r2SCAN+rVV10 run on stack of MoSe2, MoSe2 and WSe2 (bottom to top) in AbA BaB CbC stacking, atomic planes listed from the bottom, A/B/C for anions, layers strained to share one in-plane unit cell (remark: not checked against measurements) finished: lattice constant = 3.303 Å, biaxial strain of the MoSe2 layer = 0.01 %, biaxial strain of the WSe2 layer = -0.02 %, interlayer binding energy (per interface) = 21.84 meV/Å², electrostatic potential step (vacuum above minus below) = 84.2 mV, out-of-plane 2D polarization (positive upward) = 0.746 pC/m
ωB97M-V//ωB97X-D3(BJ) run on formation of the SiH₃⁻ product ion from gas-phase SiH₃(SH)⁻ by SH loss (remark: not checked against measurements; the ion is at best metastable) finished: dissociation energy at 0 K = 1.77 eV